Simulation summary

Calculations on two-step (AB) thermal ALD of Mo on single-crystal Mo(110), A = MoO2F2, B = NH3 (doses: 10 Pa for 2 s then 100 Pa for 10 s, with 5 s purges) with a mean-field microkinetic model on r²SCAN+rVV10//rev-vdW-DF2 (worse than guessing on published processes) (remark: this model missed its lab check; saturation is unsure, as dense layers rebuild the surface; no growth of Mo, with solid MoN favoured; that may be false, as this functional puts deposition too far uphill; not yet steady) yield a net number of Mo atoms deposited per unit area per cycle at 100 °C of 0.00 atoms/nm² and a net number of Mo atoms deposited per unit area per cycle at 200 °C of 0.00 atoms/nm².